{"compound": "tungsten substituting for gallium together with added hydrogen near the amorphous HfO2/amorphous InGa3Zn2O8 interface", "system": "1.5 Å from interface 1 on the amorphous InGa3Zn2O8 side", "method": "HSE06", "remark": "one site in one model; includes a wider rearrangement of the stack; binding against interstitial H probably comes from the glass's unlike sites, not an attraction; not checked against measurements", "binding energy (positive if bound) relative to interstitial H 4.9 Å into the amorphous InGa3Zn2O8, Fermi level at mid-gap of amorphous InGa3Zn2O8 [eV]": 0.74}